SnCo3Ge2 (tin cobalt germanide) [No. 191] by hybrid DFT (HSE06) → density of electronic states g(E) within roughly 0.2 eV on either side of the Fermi level 0.236 states/eV per atom
Hg2Mg2SSe3 [No. 156], at the lattice parameters of Cd2Hg2SSe3 by DFT (r2SCAN) → lowest zone-centre optic mode frequency (negative when imaginary) 22.61 1/cm
wurtzite SeZn [No. 186], +1% [11-20] uniaxial strain, lateral dimensions fixed by PBE0 → computed direct band gap 3.042 eV [observed: unstrained SeZn (wurtzite, P63mc): band gap = 2.8 eV]
CdCu2S2SnTe2 [No. 42], at 1 GPa by PET-OMat-S (machine-learned potential) → volume 26 Å³/atom
Ta-Hf compound Ta2Hf5 [No. 139] by DFT (r2SCAN) → lowest zone-centre optic mode frequency (negative when imaginary) 51.95 1/cm
AsCuS [No. 31] by hybrid DFT (HSE06) → computed E_gap 0.0 eV
GeMg2P4Sn [No. 82] by DFT (r2SCAN) → ⟨ε∞⟩ 8.272, direction-averaged n(0) 2.876
Hf2AlN [Immm] by DFT (r2SCAN) → lowest zone-centre optic mode frequency (negative when imaginary) 117.5 1/cm
In5N3Sb2 [No. 166] by rMS-RPBEl (remark: doubtful: it includes the strain energy of another functional's geometry) → formation energy from the elements 0.4 eV per atom
VOsSb [F-43m] by DFT-PBEsol → Hill shear modulus 54.35 GPa, aggregate Young's modulus Y (VRH) 149.2 GPa, elastic tensor component C11 273.0 GPa, elastic tensor component C12 156.2 GPa, elastic tensor component C44 51.82 GPa, Poisson's ratio (Hill) 0.373
Sc2Se3 (scandium selenide) [No. 62] by HISS → computed E_gap 0.9 eV [observed: Sc2Se3 (Fddd): band gap = 2.13 eV]
MgCu2B2 [I4/mmm] by DFT-PBEsol → resistivity ρ at 300 K 16 uOhm cm
rock-salt TaC [Fm-3m], +1.5% uniaxial strain along [111] by DFT (LDA) → computed E_gap 0.0 eV
Nb-W-Mo compound Nb2W3Mo4 [No. 164], +1% (0001) biaxial strain by optB88-vdW → computed E_gap 0.0 eV
La-Pt-In compound LaPtIn3 [No. 107], +2% (001) biaxial strain by PET-OMAD-S (machine-learned potential) (remark: doubtful: it relaxed to a cell whose proportions differ from the given one's by over 8%; without LO-TO splitting) → highest phonon wavenumber at q = 0 (without LO–TO splitting) 190 1/cm
L21 Co2MnSn, biaxially strained by +3% in the (001) plane, cell otherwise fixed by DFT-PBEsol → density of electronic states g(E) within roughly 0.2 eV on either side of the Fermi level 0.386 states/eV per atom, ⟨vF⟩ 4.829 10⁵ m/s, degree of spin polarisation around EF 66.37 %, maximum spin magnetic moment on a single atom 3.242 Bohr magnetons, strain energy 27.72 meV/atom, mean in-plane stress (negative in compression) 10.72 GPa [observed: unstrained Co2MnSn (L2_1, Fm-3m): ordered moment = 3.6 μB (for Mn)]